{"formula": "Cu2HOI", "sg": "Pnma", "case": "at 16 GPa", "xc": "HSE06", "remark": "doubtful: the step to a band edge, which was taken from another method's bands, may not hold here", "theoretical band gap [eV]": 1.5}